1. Ti5Mo2Zn2C6 (R3m): r2SCAN meta-GGA net magnetization 0.00 μ_B/atom
2. bismuth(III) selenide (Bi$_2$Se$_3$) (C2/m): r2SCAN+rVV10 net magnetization 0.00 μ_B/atom
3. PrPd3Be2 (Pnma): r2SCAN meta-GGA (remark: 4f moments left out) net magnetization 0.00 μ_B/atom
4. CuSb$_4$I$_{11}$Br$_8$Cl$_{24}$ (P$\bar{1}$): rev-vdW-DF2 net magnetization 0.00 μ_B/atom
5. Zr$_3$NbMoMnGe$_3$ (Immm): r2SCAN meta-GGA net magnetization 0.02 μ_B/atom
6. KPt$_7$CuHgSi$_8$ (P1): r2SCAN meta-GGA net magnetization 0.00 μ_B/atom
7. Rh$_2$Ti$_2$V$_2$N$_3$ (P$\bar{3}$m1): OFR2 net magnetization 0.00 μ_B/atom
8. K4CuCl5 (C2/m): r2SCANh net magnetization 0.00 μ_B/atom